DFT results

| Formula | Space group | Case | Method | Remark | Result |
|---|---|---|---|---|---|
| Cs₂HgF₅ | P4/mmm, tetragonal | - | r2SCAN+D3(BJ)-ATM+SOC | - | electronic DOS in a window of about ±0.4 eV centered on the Fermi energy 0.436 states/eV per atom |
| MnPtCo₂Ni₄B₈ | Cm, monoclinic | - | PBEsol | - | volume per atom 8.1 Å³ per atom |
| YVGe | P4/nmm | - | PBEsol | - | compression modulus 104 GPa |
| HfNb₂Ga₂ | P4/mbm, tetragonal | - | r²SCAN | - | ΔE_f -0.48 eV atom⁻¹ |
| Hf₃Si₂ | P4/mbm, tetragonal | cadmium replacing hafnium (Cd_{Hf}) (6-fold site), sublattice concentration 1/18 | optB88-vdW | - | electronic DOS in a window of about ±0.4 eV centered on the Fermi energy 0.598 states/eV per atom |
| MnGa | R-3m | Pb substituting for Ga (site 2 of 3), 1 in 13 | PET-OMat-S (machine-learned potential) | - | ΔE_sub 1.54 eV |
| V4Mo2MnFe | Pmm2 | - | r²SCAN | - | ΔE_f -0.06 eV atom⁻¹ |
| ScNbCo₂Sb₂ | Pmn2₁, orthorhombic | (100)-oriented surface, film thickness 10.5 Å | r²SCAN | - | surface energy 1.84 J m⁻² |
| Ba₂Bi₅As | Cm, monoclinic | - | r²SCAN | - | calculated energy band gap 0.00 eV |
| AuCuAl | Ama2, orthorhombic | indium replacing gold (In_{Au}), sublattice concentration 1/12 | PBEsol | doubtful | ΔE_sub 1.06 eV |
| Cu₂HgSiSe₂Te₂ | Fmm2, orthorhombic | indium replacing mercury (In_{Hg}), sublattice concentration 1/4 | PBEsol | - | electronic DOS in a window of about ±0.4 eV centered on the Fermi energy 0.109 states/eV per atom |
| Ca₄Ag₂ZnGa | R3̄m, rhombohedral | (112̄0)-oriented surface, film thickness 7.7 Å | r²SCAN | - | surface energy 0.75 J m⁻² |
| Pb₂SO₄F₂ | C2/c, monoclinic | (001)-oriented surface, film thickness 8.2 Å | r²SCAN | - | calculated smallest valence-to-conduction band gap at the same k-point 4.492 eV |
| Rb₄HfTe₄ | I4̄2m, tetragonal | - | HSE06 | - | calculated smallest valence-to-conduction band gap at the same k-point 3.184 eV |
| Ga₂S₃ | - | zinc replacing gallium (Zn_{Ga}) (6-fold site) in a sheet, sublattice concentration 1/16 | r2SCAN+rVV10 | doubtful | work function Φ 6.93 eV |
| Pd4Cu3Ga2 | P-3m1 | - | PET-OMat-S (machine-learned potential) | - | lowest zone-center optical phonon frequency (negative if imaginary) 70.16 cm⁻¹ |